Within DFT (r2SCAN), monoclinic C1 Si2 (Cm, monoclinic) is found to have a density of states within about 0.4 eV of the Fermi level of 0.106 states/eV per atom.
orthorhombic ordered Zr0.625Ti0.375N (Cmm2, orthorhombic) was studied in hybrid DFT (HSE06), where its density of states within about 0.4 eV of the Fermi level equals 0.308 states/eV per atom.
A neutral germanium vacancy (V_Ge) in tetragonal Ge1 Ni6 Ti1 (P4/mmm, tetragonal) (32-atom simulation cell) was studied in r²SCAN+rVV10, where its density of states within about 0.4 eV of the Fermi level equals 0.780 states/eV per atom.
Within DFT (r2SCAN), Sc6N5 (C2/m) is found to have a density of states within about 0.4 eV of the Fermi level of 0.205 states/eV per atom.
Within WC, a neutral vanadium vacancy (Vac_V) in cubic F6 Sc1 V1 (Fm-3m, cubic) (32-atom simulation cell) is found to have a density of states within about 0.4 eV of the Fermi level of 0.482 states/eV per atom, a spin polarisation near the Fermi level of 62.52 %, a net spin moment of the cell of 3.053 μB and a largest spin moment on one atom of 0.968 μB.
hexagonal close-packed Ru was studied in AM05, where its density of states within about 0.4 eV of the Fermi level equals 0.789 states/eV per atom.
hexagonal Hf3 O1 (P6_322, hexagonal) was studied in DFT (PBEsol), where its density of states within about 0.4 eV of the Fermi level equals 0.557 states/eV per atom.
orthorhombic ordered SrSn0.75Ge0.25 (Pmm2, orthorhombic) was studied in DFT (PBEsol), where its density of states within about 0.4 eV of the Fermi level equals 0.473 states/eV per atom.
Within DFT (PBEsol), orthorhombic Al5 Co2 Pt2 Ru1 (Amm2, orthorhombic) is found to have a density of states within about 0.4 eV of the Fermi level of 0.374 states/eV per atom.
Substitutional gold on the palladium site (Au_Pd) in tetragonal Cu1 In4 Pd1 (I422, tetragonal) (25% Au substitution) was studied in PBEsol+SOC, where its density of states within about 0.4 eV of the Fermi level equals 0.385 states/eV per atom.
Within HSE06+D3(BJ), substitutional selenium on the sulfur site (Se_S) (site 2 of 4) in hexagonal Mo1 Nb2 S8 V1 (P-6m2, hexagonal) (substituted fraction x = 1/24) is found to have a density of states within about 0.4 eV of the Fermi level of 0.159 states/eV per atom, a spin polarisation near the Fermi level of -49.65 %, a net spin moment of the cell of 8.481 μB and a largest spin moment on one atom of 1.082 μB.
Within HSE12, orthorhombic Al1 Ca1 Ga1 Ni2 (F222, orthorhombic) is found to have a density of states within about 0.4 eV of the Fermi level of 0.346 states/eV per atom.
Substitutional carbon on the nitrogen site (C_N) (site 2 of 2) in γ-Nb4N3 (I4/mmm, tetragonal) (substituted fraction x = 1/15) was studied in DFT (PBEsol), where its density of states within about 0.4 eV of the Fermi level equals 0.416 states/eV per atom.
Within hybrid DFT (HSE06), substitutional titanium on the hafnium site (Ti_Hf) in monoclinic ordered HfTa1.5Nb1.5C4 (C2/m, monoclinic) (substituted fraction x = 1/4) is found to have a density of states within about 0.4 eV of the Fermi level of 0.260 states/eV per atom.
Within r²SCAN+SOC, substitutional palladium on the platinum site (Pd_Pt) in tetragonal Pt1 Rh3 Y4 (P4/mmm, tetragonal) (substituted fraction x = 1/4) is found to have a density of states within about 0.4 eV of the Fermi level of 0.470 states/eV per atom.
Within r²SCAN+rVV10, orthorhombic Co1 Fe1 Ni1 Pt1 (Pmmm, orthorhombic) is found to have a density of states within about 0.4 eV of the Fermi level of 0.550 states/eV per atom, a spin polarisation near the Fermi level of -46.65 % and a largest spin moment on one atom of 3.130 μB.
Within DFT (r2SCAN), substitutional boron on the silicon site (B_Si) (site 4 of 5) in monoclinic C1 Ge2 Si5 (Cm, monoclinic) (substituted fraction x = 1/30) is found to have a density of states within about 0.4 eV of the Fermi level of 0.093 states/eV per atom.
Pb substituting for Al (site 2 of 3) in La2Au3AgAl4 (C222) (1 in 12) was studied in r²SCAN+SOC, where its density of states within about 0.4 eV of the Fermi level equals 0.475 states/eV per atom.
hexagonal La1 Ni1 Sb1 (P6_3/mmc, hexagonal) was studied in r²SCAN+SOC, where its density of states within about 0.4 eV of the Fermi level equals 0.511 states/eV per atom.
Within r²SCAN+SOC, orthorhombic Ir2 Ni1 (Pnma, orthorhombic) is found to have a density of states within about 0.4 eV of the Fermi level of 1.255 states/eV per atom.
Within r²SCAN+rVV10, NiSn2 (Fm-3m) (remark: doubtful) is found to have a density of states within about 0.4 eV of the Fermi level of 0.328 states/eV per atom.
Within hybrid DFT (HSE06), Pd4Si (Fdd2) is found to have a density of states within about 0.4 eV of the Fermi level of 0.316 states/eV per atom.
A neutral palladium antisite on the manganese site (Pd_Mn) in tetragonal Hf1 Mn1 Pd6 (P4/mmm, tetragonal) (32-atom simulation cell) was studied in DFT (PBEsol), where its density of states within about 0.4 eV of the Fermi level equals 0.789 states/eV per atom, its spin polarisation near the Fermi level equals 6.23 %, its net spin moment of the cell equals 12.26 μB and its largest spin moment on one atom equals 3.961 μB.
Within DFT (PBEsol), a neutral bromine vacancy (V_Br) (site 3 of 4) in a sheet of Br8 Nb3 (33-atom simulation cell) is found to have a density of states within about 0.4 eV of the Fermi level of 0.283 states/eV per atom.